With VASP (PBEsol), we obtain for WS2, doped with 10^19.2 cm⁻³ Nb, grown at 700 °C with anion share 0.7 a log10 of the holes per cm³ of 18.61, an acceptor level of 0.110 eV, a log10 of the solubility per cm³ of 20.61 and a supersaturation of -0.702 eV.
Calculations on a (100)-oriented gamma-TiAl surface (space group P4/mmm) with PBE yield a surface energy of 1.9 J/m².